| Compound | Space group | System | Functional | Remark | Result |
|---|---|---|---|---|---|
| MgY2Sc | P4mm | - | SCAN+rVV10 | - | DOS near E_F (about ±0.2 eV) 1.400 states/eV per atom; mean Fermi velocity ⟨v_F⟩ 2.026 10⁵ m/s |
| Mo1 Nb4 | - | film, in (110) orientation,, about 10 Å thick ({310} on the underlying cubic axes), with Ni for the outermost Nb | HSE | - | DOS near E_F (about ±0.2 eV) 0.668 states/eV per atom |
| Al8 Au1 | I4/mmm, #139 | (001) slab, 6.0 Å film | r²SCAN | doubtful | DOS near E_F (about ±0.2 eV) 0.396 states/eV per atom |
| SrPdMnGe2 | I-4m2 | (100) surface, 6.4 Å film | HISS | - | DOS near E_F (about ±0.2 eV) 0.288 states/eV per atom; spin polarisation of the electronic states near the Fermi level 32.62 %; largest local spin magnetic moment μ_spin 4.204 μ_B |
| Sb5Se8 | F-43m | (001) surface, 11.7 Å film | HSE | - | DOS near E_F (about ±0.2 eV) 0.280 states/eV per atom |
| Hf3Rh2PdGaAl2 | Amm2 | (010) surface, 12.4 Å film | r²SCAN | - | DOS near E_F (about ±0.2 eV) 0.633 states/eV per atom |
| Co2Pd2Ni3 | Imm2 | (010) surface, 8.8 Å film | DFT-LDA | - | DOS near E_F (about ±0.2 eV) 1.419 states/eV per atom; spin polarisation of the electronic states near the Fermi level -76.10 %; largest local spin magnetic moment μ_spin 1.942 μ_B |
| Au4 Cu1 Pd3 | C2/m, #12 | (010) slab, 8.0 Å film | r²SCAN | - | DOS near E_F (about ±0.2 eV) 0.486 states/eV per atom |
| HfCu2Al | P63/mmc | - | r²SCAN | - | DOS near E_F (about ±0.2 eV) 0.305 states/eV per atom |
| Ag2 Ga1 Ge1 Sr1 | I4mm, #107 | (100) slab, 9.0 Å film | GGA-PBEsol | - | DOS near E_F (about ±0.2 eV) 0.391 states/eV per atom |
| Mo1 Nb3 Ru2 | P4/mmm, #123 | - | rev-vdW-DF2 | doubtful | DOS near E_F (about ±0.2 eV) 0.814 states/eV per atom |
| B1 Fe1 Y1 | P4/nmm, #129 | - | HSE | - | DOS near E_F (about ±0.2 eV) 0.471 states/eV per atom; spin polarisation of the electronic states near the Fermi level -8.45 %; largest local spin magnetic moment μ_spin 1.906 μ_B |
| Sc2HfGe2 | P4/mbm | (100) surface, 14.2 Å film | HSEsol | - | DOS near E_F (about ±0.2 eV) 0.780 states/eV per atom |
| C2 Se1 Sn1 Ti4 | P-6m2, #187 | (11-20) slab, 6.4 Å film | GGA-PBEsol | - | DOS near E_F (about ±0.2 eV) 0.706 states/eV per atom |
| Co1 Ge4 Ni1 Ru2 | Cm, #8 | (010) slab, 9.3 Å film | BEEF-vdW | - | DOS near E_F (about ±0.2 eV) 0.578 states/eV per atom |
| Al2 Fe3 | Fdd2, #43 | (100) slab, 6.4 Å film | GGA-PBEsol | doubtful: the cells may differ in a second way, such as a distortion that only some of them made, so their differences needn't come from the stated change | DOS near E_F (about ±0.2 eV) 1.015 states/eV per atom; spin polarisation of the electronic states near the Fermi level -36.47 %; largest local spin magnetic moment μ_spin 2.151 μ_B |
| Cu5 In1 | P-62m, #189 | - | HISS | - | DOS near E_F (about ±0.2 eV) 0.211 states/eV per atom |
| Pd1 V4 | Fmmm, #69 | (100) slab, 10.7 Å film | WC | - | DOS near E_F (about ±0.2 eV) 1.268 states/eV per atom |
| In2 Te1 | Cmcm, #63 | (100) slab, 8.7 Å film | GGA-PBEsol | - | DOS near E_F (about ±0.2 eV) 0.343 states/eV per atom |
| As2 Cr1 La1 | R-3m, #166 | (11-20) slab, 6.0 Å film | HSE | - | DOS near E_F (about ±0.2 eV) 0.236 states/eV per atom; spin polarisation of the electronic states near the Fermi level 37.15 %; largest local spin magnetic moment μ_spin 3.641 μ_B |
| Co2Cu2Al | I4/mmm | - | HSE | doubtful: the run may have ended in a false, metastable or unconverged electronic or spin state | DOS near E_F (about ±0.2 eV) 0.386 states/eV per atom; spin polarisation of the electronic states near the Fermi level -39.91 %; largest local spin magnetic moment μ_spin 1.648 μ_B |
| Ca1 Ga2 Ni2 | P4/nmm, #129 | (100) slab, 6.2 Å film | r²SCAN | - | DOS near E_F (about ±0.2 eV) 0.482 states/eV per atom |
| Ti5Ru4Ga | P4/mmm | (110) surface, 8.7 Å film | HSE | - | DOS near E_F (about ±0.2 eV) 0.507 states/eV per atom |
| Al1 Ir2 Zn1 | Fm-3m, #225 | (110) slab, 12.7 Å film | HSE | doubtful | DOS near E_F (about ±0.2 eV) 0.297 states/eV per atom |
| Al1 Cu4 Ti2 W1 | P21/m, #11 | (100) slab, 11.6 Å film | r2SCAN+SOC | - | DOS near E_F (about ±0.2 eV) 0.825 states/eV per atom |
| In3 Pt1 Y4 | P4/mmm, #123 | - | GGA-PBEsol | - | DOS near E_F (about ±0.2 eV) 0.580 states/eV per atom |
| Ag1 Hf3 Mn2 | P4/mmm, #123 | (110) slab, 6.6 Å film | r²SCAN | - | DOS near E_F (about ±0.2 eV) 0.679 states/eV per atom; spin polarisation of the electronic states near the Fermi level -31.97 %; largest local spin magnetic moment μ_spin 2.920 μ_B |
| Bi2 Ca1 Mn2 | P21/m, #11 | (010) slab, 8.1 Å film | r²SCAN | not the ground state | DOS near E_F (about ±0.2 eV) 0.538 states/eV per atom; spin polarisation of the electronic states near the Fermi level 22.89 %; largest local spin magnetic moment μ_spin 4.108 μ_B |
| Rh3 Ti1 Zr2 | Immm, #71 | - | r²SCAN | - | DOS near E_F (about ±0.2 eV) 0.437 states/eV per atom |
| NbMoSi | P-62m | - | HSE | - | DOS near E_F (about ±0.2 eV) 0.275 states/eV per atom |
| La1 Rh1 Sn1 | P-62m, #189 | - | GGA-PBEsol | - | DOS near E_F (about ±0.2 eV) 0.720 states/eV per atom |
| Ga1 Hf2 Zn2 | Cmmm, #65 | (110) slab, 8.0 Å film | mTASK | - | DOS near E_F (about ±0.2 eV) 0.673 states/eV per atom |